{"formula": "Pb₅S₃SeTe (100) surface", "sg": "Imm2, no. 44", "case": "4.3 Å thick film", "xc": "r²SCAN", "specific surface energy [J m-2]": 0.21}
{"formula": "sodium copper trifluoride (NaCuF₃)", "sg": "Pnma, no. 62", "case": "(100) face, 5.6 Å thick film", "xc": "r2SCAN+D3(BJ)", "remark": "doubtful: it includes the strain energy of another functional's geometry", "specific surface energy [J m-2]": 0.49}